Simulation summary

Task: estimate the SOGGA11 result for Al3InAsSb3 (Pmm2).
Answer: transverse sound velocity v_t of the polycrystalline aggregate 2.005 km s⁻¹ and Debye temperature from elastic constants 218.5 K

Task: estimate the SevenNet-0 (machine-learned potential) result for CaRh2O6 (P-31m).
Answer: C44 30.43 GPa, ν_VRH 0.359, v_L (polycrystal) 4.957 km s⁻¹, transverse sound velocity v_t of the polycrystalline aggregate 2.322 km s⁻¹ and Debye temperature from elastic constants 330.6 K

Task: estimate the SCAN result for CdCoLa2Mg (P4/mmm).
Answer: electronic density of states near the Fermi level (within about 0.2 eV) 0.816 states/eV per atom

Task: estimate the optB88-vdW result for Ba2PtO2F2 (I4/mmm) (remark: doubtful: it includes the strain energy of another functional's geometry).
Answer: enthalpy of formation -2.8 eV/atom

Task: estimate the PBEsol result for Pb6Pd2Ni2Ca (Amm2).
Answer: K_0 73 GPa

Q: What does vdW-DF give for Ru8Mn4SbAs3 (Pm-3m)?
A: The electronic density of states near the Fermi level (within about 0.4 eV) is 0.592 states/eV per atom, the spin polarization near E_F is 80.08 % and the maximum site-projected spin moment is 3.353 μ_B.

Task: estimate the optPBE-vdW result for C2As4O4Se3 (C2/c).
Answer: electron effective mass 1.48 m₀

Q: What does PBEsol give for Hf5Ga6 (Cmmm)?
A: The calculated energy gap is 0.0 eV.